With ωB97M-V without VV10//ωB97X-D3(BJ), we obtain for gaseous HOBr (name: hypobromous acid) (remark: not checked against measurements) a mean static electronic polarizability of 4.32 Å³.

With ωB97M-V without VV10//ωB97X-D3(BJ), we obtain for gaseous TaH (name: tantalum monohydride) (remark: not checked against measurements; a ground state's spin is unsure) a mean static electronic polarizability of 11.5 Å³.

Calculations on gaseous IrCp(CO)(PH3) (name: carbonyl(cyclopentadienyl)(phosphine)iridium) with ωB97M-V without VV10//ωB97X-D3(BJ) (remark: not checked against measurements) yield a mean static electronic polarizability of 19.4 Å³.

Calculations on gaseous WO(OMe)2 (name: dimethoxooxotungsten) with ωB97M-V without VV10//ωB97X-D3(BJ) (remark: not checked against measurements) yield a mean static electronic polarizability of 12.5 Å³.